compound	symmetry	case	functional	remark	result
SrZn11	I4_1/amd	mercury atom occupying a zinc lattice site (Hg_Zn) (site 1 of 3), 1 in every 22 substituted	HSE03	-	density of states within about 0.4 eV of the Fermi level 0.186 states/eV per atom
CoNi2	I41/amd	-	PBEsol	-	density of states within about 0.4 eV of the Fermi level 1.230 states/eV per atom; spin polarisation near the Fermi level -70.29 %; shear modulus (Hill average) 117.6 GPa; Young's modulus (Hill average) 302.2 GPa; elastic constant C11 329.5 GPa; elastic constant C12 178.1 GPa
Ni6In2N	Fm-3m	neutral nickel vacancy (V_Ni), 36-atom simulation cell	mBEEF	doubtful: the average over energy may be far from the value at the Fermi level itself, and can even change the other way	density of states within about 0.4 eV of the Fermi level 0.558 states/eV per atom
Cu3AsS2Se2	Fmm2	tin atom occupying an arsenic lattice site (Sn_As), 1 in every 4 substituted	r2SCAN	-	density of states within about 0.4 eV of the Fermi level 0.351 states/eV per atom
Ni7PtAl4	Pm	-	vdW-DF2	-	density of states within about 0.4 eV of the Fermi level 0.568 states/eV per atom
TiVNi2Si3Ge	C2/m	-	r2SCAN	-	density of states within about 0.4 eV of the Fermi level 0.566 states/eV per atom
HfCo6Zn5	Cmmm	-	PBEsol+SOC	-	density of states within about 0.4 eV of the Fermi level 1.197 states/eV per atom
ordered In0.6Al0.4As	C2/m	neutral arsenic vacancy (V_As) (site 1 of 3), 30-atom simulation cell	r2SCAN	-	density of states within about 0.4 eV of the Fermi level 0.311 states/eV per atom